cubic O<sub>3</sub>Y<sub>2</sub>, oxygen-oxygen pair (O<sub>i</sub>–O<sub>i</sub>), charge -1, spin 1/2, about C1 symmetry, nucleus: Y with 7 O at 2.23 to 2.37 Å, 2.26 Å from the atom with the most spin by DD-PBE0 on HSE06 geometries (remark: this charge is never the stable one; the isotropic part lacks core polarization) => A<sub>iso</sub>(⁸⁹Y) 8.94 MHz, A<sub>dip</sub>(⁸⁹Y) (A∥ = A<sub>iso</sub> + 2A_dip) -0.48 MHz